First-principles data

* In in place of one Cu atom 2.5 Å below the Cu(110) surface: rev-vdW-DF2 In z-coordinate relative to the top atoms of the clean slab (positive towards vacuum) -2.41 Å, shift of In from its lattice site 0.06 Å, shortest In–Cu distance 2.61 Å, partial charge on In from Bader analysis 0.40 e, largest host-lattice atomic displacement u_max 0.20 Å
* In in place of one Si atom 0.4 Å below the Si-terminated NbSi2(10-12) surface: rev-vdW-DF2 In z-coordinate relative to the top atoms of the clean slab (positive towards vacuum) 0.20 Å, shift of In from its lattice site 0.59 Å, shortest In–Si distance 2.90 Å, shortest In–Nb distance 2.98 Å, partial charge on In from Bader analysis 0.06 e, largest host-lattice atomic displacement u_max 0.07 Å
* In in place of one Al atom in the top plane of the Al-terminated RuAl(100) surface: rev-vdW-DF2 In z-coordinate relative to the top atoms of the clean slab (positive towards vacuum) 0.48 Å, shift of In from its lattice site 0.48 Å, shortest In–Ru distance 2.74 Å, shortest In–Al distance 3.04 Å, partial charge on In from Bader analysis 0.17 e, largest host-lattice atomic displacement u_max 0.02 Å